DFT results

F-doped Σ3 (112)[1-10] symmetric tilt grain boundary of fcc Ir, 1 solute atom per 0.72 nm² | r2SCAN (remark: not checked against measurements) | free-surface segregation energy from a substitutional site in bulk Ir (negative if bound) (solute at its most stable site on either fracture surface): -5.02 eV
interfacial Co in the Ir(111)/N-TiN(111) coincidence interface (N-terminated TiN), Γ = 1/1.02 atoms/nm², 16:13 interface supercell, twisted by 13.9°, TiN lattice strained 0.8% and 0.8% | r2SCAN (remark: not checked against measurements; an idealized interface, with no sites tried inside the TiN) | free-surface segregation energy from a substitutional site in bulk Ir (negative if bound) (solute on the Ir fracture surface): -1.55 eV